Calculated properties

When a single Mo adatom on one layer of pseudomorphic Au on Ru(0001) is calculated with transition-state theory on RPBE with r2SCAN+rVV10's prefactor (remark: not checked against measurements; the added element's arrangement is assumed), the surface-diffusion hop rate per path, lowest-barrier direction, 25 °C is 1.4e+10 s⁻¹ and the surface-diffusion hop rate per path, lowest-barrier direction, 100 °C is 3.4e+10 s⁻¹.

We ran r²SCAN on a Zn atom (bonded to 4 O; 2.55 Å from the defect) at interstitial H (charge +1; as a hydroxyl; nearest metals Zn at 2.3 Å, Zn at 2.5 Å, Zn at 2.5 Å, In at 2.6 Å and Ga at 2.7 Å) in amorphous In-Ga-Zn oxide (In:Ga:Zn = 1:1:4) (remark: such values missed their lab check; a learned potential made the glass; the sign means little, as η is near 1) and found that its ⁶⁷Zn quadrupole coupling constant (C_Q) is 15.1 MHz and its electric field gradient asymmetry parameter is 0.99.

We ran r²SCAN on a nearest-neighbor In_Al–V_Al pair in face-centered cubic Al (in the energetically most favorable arrangement on its migration route) (remark: the same calculation in PBEsol missed its lab check) and found that its lowest eigenvalue of the elastic dipole tensor (positive for lattice expansion) is 1.3 eV, its second-largest principal component of the elastic dipole tensor (positive if the defect expands the lattice) is 3.5 eV and its maximum eigenvalue of the elastic dipole tensor Pij (positive = expansive) is 3.5 eV.

We ran r²SCAN on C on Si's site next to P on Si's site in β-Si3N4 (P63/m) (charge -3, C1 symmetry, local vibrational mode: the 4th highest of 5 found about its light atoms, in a phonon gap) (remark: its lab check passed, but had no case like this; the defect has a further local mode, which wasn't calculated; further local modes may be missing; may lie within the host's longitudinal optical band) and found that its harmonic isotopic shift Δν relative to ¹²C on ¹³C labeling of the defect's C atom is -3.2 cm^-1 and its Δω_harm (¹⁴N → ¹⁵N at an N site 1.54 Å from the defect C) is -6.5 cm^-1.

We ran LDA on r2SCAN+rVV10 geometries on a slab model of the monoclinic HfO2 (011) surface (P21/c, free-standing, 8 cation layers) (after adsorption of 3 NH3 per 37 Å² on each of the two surfaces) (remark: not checked against measurements; sensitive to the arrangement of H) and found that its vacuum-level difference ΔE_vac between the two sides (absolute value) is 0.16 eV.

When free-standing 2H-WSe2 monolayer with an adsorbed Au atom is calculated with r2SCAN+rVV10 (remark: not checked against measurements), the binding energy of the free neutral atom to the sheet (positive if bound) is 0.95 eV.

When a Zn atom (bonded to 4 O; 3.00 Å from the defect) at an O vacancy (charge 0; the missing O was bonded to 1 In and 3 Zn; nearest metals In at 1.5 Å, Zn at 1.8 Å, Zn at 1.9 Å, Zn at 2.6 Å and Zn at 3.0 Å) in amorphous 5:1:6 indium-gallium-zinc oxide is calculated with HSE06 on r2SCAN geometries (remark: such values missed their lab check; a learned potential made the glass), the ⁶⁷Zn quadrupole coupling constant (C_Q) is 14.1 MHz.

When the splitting of surface-bound SiI2N(C(CH3)(NCH(CH3)2))(CH(CH3)2) into surface-bound SiI2 and N,N'-diisopropylacetamidinate fragments on the Si-terminated (111) face of NiSi2 (iPr-amd: N,N'-diisopropylacetamidinate) is calculated with RPBE//rev-vdW-DF2 (remark: a reactant or product has no intact minimum; further bonds break past the saddle), the activation energy from the adsorbed reactant is 0.75 eV.

We ran ωB97M-V/SMD//B3LYP-D4 on the aqueous oxidation of the Si-Ge bond of SiH3-GeH3 (a cluster model of SiGe) by H2O2 (3 further explicit waters, etchant at 1 mol/L, multistep oxidation) (remark: this method missed its lab check; ωB97M-V's barriers for Ge and SiGe are far above those from measured etch rates) and found that its gas-phase electronic component of the free-energy barrier at 25 °C is 94.9 kJ mol⁻¹, its continuum solvation term of the activation Gibbs energy ΔG‡ at 25 °C is -4.1 kJ mol⁻¹, its ΔZPE‡ at 25 °C is -3.2 kJ mol⁻¹, its finite-temperature enthalpy correction to the Gibbs free energy barrier (without ZPVE) at 25 °C is -2.3 kJ mol⁻¹ and its entropy term (-TΔS) of the free energy barrier at 25 °C is 51.8 kJ mol⁻¹.

When Ca on the Al site at the 180° domain boundary on the (11-20) plane in wurtzite AlN (one defect of charge -1 per 107 Å² of armchair inversion boundary) is calculated with r2SCAN on r2SCAN+rVV10 geometries (remark: not checked against measurements; uncorrected for its images' field, which can attract the wall), the binding energy of the defect to the domain wall, positive for attraction is 0.045 eV and the absolute energy difference between the two domains is 0.000 eV.

When the gas-phase dissociative electron attachment e⁻ + TaEtCl2 → TaCl2⁻ + C2H5 is calculated with PBE0-D3(BJ)//ωB97X-D3(BJ) (remark: not checked against measurements; a ground state's spin is unsure), the 0 K thermochemical threshold energy is 1.47 eV.

When a freestanding 0.61 nm (111) film of CoSi2 (#225) (slab of 6 atomic planes cleaved to leave Si 0.77 Å above the underlying Co plane on each face, conduction along [10-1] at 300 K) is calculated with PBEsol on rescaled r2SCAN geometries (remark: not checked against measurements), the ballistic Landauer conductance per width is 8.34 G₀/nm, the specific ballistic conductance Gb/A is 1.05 ×10¹⁵ S/m², the ratio of ballistic conductance per cross-sectional area to that of the bulk is 1.31 and the relative conductivity σ/σ_bulk (constant-τ approximation, same τ for both) is 1.06.

We ran harmonic transition-state theory on RPBE//rev-vdW-DF2 on the reaction SiFI* → SiI* + F* on Si-terminated C54-TiSi2(111) and found that its base-10 logarithm of the forward reaction rate constant in s⁻¹ at 200 °C is 5.0, its base-10 logarithm of the forward reaction rate constant in s⁻¹ at 300 °C is 6.3, its base-10 logarithm of the forward reaction rate constant in s⁻¹ at 400 °C is 7.3 and its common logarithm of the rate constant of the back reaction in s⁻¹ per site, at 300 °C and unit coverages is 7.9.

When oxygen-vacancy–fluorine complex near the interface of an amorphous HfO2 film on amorphous InGa3Zn2O8 (at a depth of 6.3 Å in amorphous InGa3Zn2O8 from interface 1) is calculated with r²SCAN (remark: one site in one model; includes a wider rearrangement of the stack; not checked against measurements), the dissociation energy for release of a free F atom, defect charge q = +1 in both initial and final states is 6.57 eV and the binding energy Eb referenced to an isolated F atom, positive for a bound state, for the Fermi level at the conduction band minimum of amorphous InGa3Zn2O8 is 5.45 eV.

We ran RPBE on C_i at an asymmetric Σ27 GB in bcc Mo ((1 -4 1)/(-11 -4 5), 35.4°) (number 50 of 67 candidate sites, most stable first, ranked by a machine-learned force field, solute areal density 0.79 nm⁻²) (remark: not checked against measurements) and found that its segregation energy, E_seg = E(segregated) − E(most stable site in bulk Mo) is -0.30 eV.

When ethanol adsorbed on Cu (111), bare (simulation cell cross-section 0.88 nm²) is calculated with r2SCAN+rVV10, the E_ads of the molecule (negative = bound) is -0.65 eV.

When the gas-phase dissociative ionization e⁻ + Mo(iPrCp)H → Mo(iPrCp)⁺ (rearranged) + H + 2 e⁻ is calculated with PBE0-D3(BJ)//ωB97X-D3(BJ) (remark: not checked against measurements; a ground state's spin is unsure), the 0 K thermochemical threshold energy is 8.54 eV.

When an O atom (bonded to 3 In and 1 Zn; 3.13 Å from the defect) at interstitial H (charge +1; as a hydroxyl; nearest metals In at 2.6 Å, In at 2.6 Å, In at 3.0 Å, In at 3.1 Å and In at 3.2 Å) in amorphous In-Ga-Zn oxide (In:Ga:Zn = 10:1:1) is calculated with r²SCAN (remark: not checked against measurements; a learned potential made the glass; includes a lasting rearrangement of the glass; without the cell's charged background, about 0.2 eV higher per unit of positive charge; with the core hole its sign may differ), the ΔEB(O 1s, initial state) with respect to the pristine-film O average is -0.10 eV and the initial-state O 1s core-level binding energy shift relative to the same atom in the defect-free structure is -0.33 eV.

When Si(nPr)Cl3 adsorbed on bare TiN(100) (coverage 0.86 per nm², intact) is calculated with r2SCAN+rVV10 (remark: at best metastable, as a reacted form is lower in r2SCAN+rVV10; a bond of the surface opens), the Bader net charge on the adsorbed molecule or its fragments is -0.05 e and the ΔΦ_ads is 0.58 eV.

We ran ωB97M-V//ωB97X-D3(BJ) on the fragmentation of gaseous CF2Cl⁺ to CFCl⁺ and a neutral F atom (remark: not checked against measurements) and found that its dissociation energy D_0 is 5.66 eV.

We ran transition-state theory on optB88-vdW//r2SCAN+rVV10 on the reaction Ru(tmm)(CO)3 → Ru(tmm)(CO)2* + CO (Ru(tmm)(CO)3 = tricarbonyl(trimethylenemethane)ruthenium) at a full inhibitor layer of aniline (bound by aniline → C6H6N* + H*; 1.4 per nm²), less one molecule per cell, on dried amorphous SiO2, with strained, exposed Si and 1.4 free OH per nm² (1.45 nm² cell, gas at 10 Pa) (remark: not checked against measurements; an unconfirmed saddle; one patch of a glass that a learned potential made; the slab has a lower form; with estimated vibrations) and found that its log10(k/s⁻¹) from the adsorbed state at 250 °C is -3.7.

We ran r2SCAN+rVV10 on the etch step (*Si)2(*SiH)SiCl + HF(g) → (*Si)2SiClF + *SiH2 (HF breaking the Si-Si dimer bond) on Si(100)-(2×1), with one H on each dimer atom (1.18 nm² cell) and found that its product Si-F bond length (new bond) is 1.61 angstrom and its product Si-H bond length (new bond) is 1.48 angstrom.

When the gas-phase reaction Si(OCH3)3(CH2CH2CH3) + SiF(OH)(OSiH3)2 → Si(OCH3)2(CH2CH2CH3)(OSiF(OSiH3)2) + CH3OH (second reactant: a molecular model of a silanol beside a fluoride; surface modeled: silica) is calculated with ωB97X-D3(BJ), the change in entropy from reactants to products at 298 K and 1 bar is -56.9 J/(mol K) and the zero-point energy correction to the reaction enthalpy is 3.6 kJ mol⁻¹.

When the gas-phase reaction Ru(cyclo[CHCHCHCHN])(EtCp) + Si(OH)(NH2)3 → Ru(cyclo[CHCHCHCHN])(OSi(NH2)3) + EtCpH (second reactant: a molecular model of a silanol on nitride; surface modeled: silicon nitride; EtCpH: 1-ethylcyclopentadiene) is calculated with ωB97M-V//ωB97X-D3(BJ) (remark: not checked against measurements; the new group bends back onto the metal, which a surface may not allow), the ΔrH(298 K) is 200.9 kJ mol⁻¹, the Gibbs free energy change for the reaction at 100 °C and 1 bar is 197.6 kJ mol⁻¹, the Gibbs free energy change for the reaction at 200 °C and 1 bar is 197.4 kJ mol⁻¹, the Gibbs free energy change for the reaction at 300 °C and 1 bar is 197.5 kJ mol⁻¹ and the Gibbs free energy change for the reaction at 400 °C and 1 bar is 197.7 kJ mol⁻¹.